Computed values

Cs4Li3Fe2Cr3O16 (P3, trigonal) was studied in r2SCAN+U, where its maximum magnetic moment on an individual atom equals 3.62 μ_B, its Js equals 0.02 T and its E(lowest non-FM order) − E(FM) equals -253 meV per magnetic atom.
Within Boltzmann equation in PET-MAD, on a structure that the potential relaxed and DFT didn't, yttrium scandium aluminium garnet (Y3Sc2Al3O12) (Ia-3d, cubic) (temperature: 300) is found to have an average κL at 300 K (MLIP, BTE) of 6.84 W m-1 K-1, a lattice thermal conductivity (LTC) along the highest-LTC direction, MLFF-based BTE, 300 K of 6.84 W m-1 K-1, a κL along the lowest-κ direction at 300 K (MLIP, BTE) of 6.84 W m-1 K-1, a ratio of maximum to minimum directional lattice thermal conductivity at 300 K from the Boltzmann transport equation with a machine learning interatomic potential of 1.00, a mean lattice contribution to the thermal conductivity at 300 K with all elements monoisotopic (Boltzmann equation, machine-learnt potential) of 6.84 W m-1 K-1 and an average phonon linewidth as a percentage of frequency at 300 K from a BTE calculation with a machine learning potential (MLP) of 1.42 %. In experiments on it, the thermal conductivity is 8.5 W/(m K) (garnet, 298 K, undoped).
LiGa2Al4SnAs7 (R3m) was studied in r2SCAN meta-GGA, where its shear modulus μ equals 32 GPa and its tensile modulus equals 81 GPa.
Within r2SCAN meta-GGA, SrMg3Ga2 (P6/mmm, hexagonal) is found to have a cell volume per atom of 24.2 Å3/atom.
Within HSE06 with independent particles, Ag2MgF8 (P21/c) (wavelength: 193) is found to have an absorption coefficient α at λ = 193 nm from the HSE06 band structure of 96.99 per μm, a HSE06 high-frequency dielectric constant in the independent-particle approximation of 2.90 and an Abbe number from the HSE06 band structure of 16.3.
RbKLiFeF6 (F-43m, cubic) was studied in r2SCAN meta-GGA, where its shear modulus μ equals 27 GPa and its tensile modulus equals 69 GPa.
Ba3Dy2Ag2O5Te2 (Cmc21, orthorhombic) was studied in r2SCAN+rVV10, where its cell volume per atom equals 21.0 Å3/atom.
silver tetrathioarsenate (Ag3AsS4) (Pmn21, orthorhombic) was studied in r2SCAN meta-GGA, where its formation energy from the elements equals -0.15 eV atom⁻¹.